DFT results

Crystal & Space group & System & Functional & Remark & Result \\
\hline
TiAl3-type Pd$_{3}$In & I4/mmm & Ti substitutional on In, 1-in-8 replacement & WC & - & electronic density of states near the Fermi level (within about 0.4 eV) 0.553 states/eV per atom \\
Cr$_{2}$NiB$_{2}$ & P4/mbm & C substitutional on B, 1-in-16 replacement & BLYP & - & electronic density of states near the Fermi level (within about 0.4 eV) 0.755 states/eV per atom \\
RuCoCuAl & F-43m & Ni substituting for Ru, 1 in 8 & r²SCAN & - & electronic density of states near the Fermi level (within about 0.4 eV) 0.846 states/eV per atom; spin polarization near E$_{F}$ -58.85 %; total spin magnetic moment of the cell 14.49 μB; maximum atom-resolved spin moment 1.607 μB \\
In3GaNAs3 & P1 & Pb substituting for Ga, 1 in 4 & PBEsol & - & electronic density of states near the Fermi level (within about 0.4 eV) 0.137 states/eV per atom \\
InGa5N5As & Cm & neutral N vacancy (site 1 of 5), 36-atom cell & PBEsol & - & electronic density of states near the Fermi level (within about 0.4 eV) 0.130 states/eV per atom \\
V$_{6}$RhCu & Pm$\bar{3}$ & Pt substitutional on Rh, 1-in-4 replacement & PBEsol & - & electronic density of states near the Fermi level (within about 0.4 eV) 1.102 states/eV per atom \\
Co$_{2}$ZrSi$_{2}$ & I4/mmm & Ir substitutional on Co, 10% Ir-doped & HSE06 & - & electronic density of states near the Fermi level (within about 0.4 eV) 0.296 states/eV per atom \\
ScZr3Rh12 & P4/mmm & Ti substituting for Zr (site 2 of 2), 1 in 6 & PBEsol & - & electronic density of states near the Fermi level (within about 0.4 eV) 0.914 states/eV per atom \\
Sc$_{4}$Ru$_{3}$Pd & P4/mmm & neutral Ru vacancy defect (site 3 of 3), 32-atom host supercell & HISS & - & electronic density of states near the Fermi level (within about 0.4 eV) 0.365 states/eV per atom \\
Pt4SeS5Te2 & P1 & - & BEEF-vdW & - & electronic density of states near the Fermi level (within about 0.4 eV) 0.234 states/eV per atom \\
BaAu$_{2}$GaAl & I$\bar{4}$m2 & neutral Al on the Ba site, 25-atom host supercell & PBEsol & - & electronic density of states near the Fermi level (within about 0.4 eV) 0.477 states/eV per atom \\
Sr$_{4}$SbP$_{2}$ & I$\bar{4}$2d & - & MS1 & - & electronic density of states near the Fermi level (within about 0.4 eV) 0.761 states/eV per atom \\
ordered Ba$_{0.5}$Sr$_{0.5}$Au$_{2}$ & P6/mmm & - & r²SCAN+D4 & - & electronic density of states near the Fermi level (within about 0.4 eV) 0.332 states/eV per atom \\
Mg8Ag2In & Imm2 & Sn substituting for In, 1 in 4 & optB88-vdW & - & electronic density of states near the Fermi level (within about 0.4 eV) 0.337 states/eV per atom \\
Ba$_{2}$CuGa$_{7}$ & Cmm2 & Ge substitutional on Ga (site 1 of 5), 1-in-21 replacement & r²SCAN+SOC & doubtful & electronic density of states near the Fermi level (within about 0.4 eV) 0.317 states/eV per atom \\
MoRuCoSi$_{3}$ & R3m & As substitutional on Si (next to 4 Co and 6 Si), 1-in-18 replacement & LDA & - & electronic density of states near the Fermi level (within about 0.4 eV) 0.373 states/eV per atom \\
Ta$_{5}$Rh & P4/mmm & Mn substitutional on Ta (site 2 of 3), 1-in-20 replacement & PBEsol & - & electronic density of states near the Fermi level (within about 0.4 eV) 0.876 states/eV per atom; spin polarization near E$_{F}$ 5.28 %; total spin magnetic moment of the cell 2.624 μB; maximum atom-resolved spin moment 2.647 μB \\
dicobalt boride (Co$_{2}$B) & I4/mcm & vanadium substitutional on Co, 25% V-doped & vdW-DF-cx & - & electronic density of states near the Fermi level (within about 0.4 eV) 1.002 states/eV per atom; spin polarization near E$_{F}$ -13.84 %; total spin magnetic moment of the cell 2.145 μB; maximum atom-resolved spin moment 0.779 μB \\
ZrNi$_{6}$Ge$_{6}$ & P$\bar{3}$1m & neutral Ge vacancy defect (site 2 of 3), 39-atom host supercell & LDA & - & electronic density of states near the Fermi level (within about 0.4 eV) 0.690 states/eV per atom \\
ZrCoZnIn & F$\bar{4}$3m & neutral C at an interstitial site, 32-atom host supercell & PBEsol & - & electronic density of states near the Fermi level (within about 0.4 eV) 0.471 states/eV per atom; spin polarization near E$_{F}$ -2.21 %; total spin magnetic moment of the cell 0.187 μB; maximum atom-resolved spin moment 0.228 μB \\
TiMo3Ga2C2 & P3m1 & - & r²SCAN & - & electronic density of states near the Fermi level (within about 0.4 eV) 0.464 states/eV per atom \\
Y5Sc3 & P4mm & - & PBEsol & - & electronic density of states near the Fermi level (within about 0.4 eV) 1.653 states/eV per atom \\
Pt$_{5}$In$_{2}$ & Cccm & neutral O at an interstitial site, 28-atom host supercell & r²SCAN & - & electronic density of states near the Fermi level (within about 0.4 eV) 0.491 states/eV per atom \\
Ta$_{7}$Mo & Cmmm & - & PBEsol & - & electronic density of states near the Fermi level (within about 0.4 eV) 1.175 states/eV per atom; G$_{VRH}$ 69.72 GPa; Hill-averaged Young's modulus 188.8 GPa; ν$_{VRH}$ 0.354 \\
CdSe & Fm-3m & - & AM05 & - & electronic density of states near the Fermi level (within about 0.4 eV) 0.335 states/eV per atom \\
Ti2Sn & P63/mmc & W substituting for Ti (11-fold site), 1 in 24 & SCAN+rVV10 & - & electronic density of states near the Fermi level (within about 0.4 eV) 0.875 states/eV per atom \\
NbMo$_{4}$Pt$_{2}$Cu & P$\bar{4}$m2 & neutral Nb vacancy defect, 32-atom host supercell & HSEsol & - & electronic density of states near the Fermi level (within about 0.4 eV) 0.666 states/eV per atom \\
Ti3WAl2C2 & P3m1 & - & BEEF-vdW & - & electronic density of states near the Fermi level (within about 0.4 eV) 0.401 states/eV per atom \\
Be$_{2}$Ru & P6$_{3}$/mmc & neutral Be vacancy defect (site 1 of 2), 36-atom host supercell & HSE06 & - & electronic density of states near the Fermi level (within about 0.4 eV) 0.501 states/eV per atom \\
ScAuIn5 & P4/mmm & neutral Sc-on-In antisite (12-fold site), 28-atom cell & PBEsol & - & electronic density of states near the Fermi level (within about 0.4 eV) 0.470 states/eV per atom \\
V$_{6}$MoAl & Pm$\bar{3}$ & - & BEEF-vdW & - & electronic density of states near the Fermi level (within about 0.4 eV) 1.131 states/eV per atom \\
ZrTi$_{4}$NbN$_{6}$ & P3m1 & - & GAM & - & electronic density of states near the Fermi level (within about 0.4 eV) 0.434 states/eV per atom \\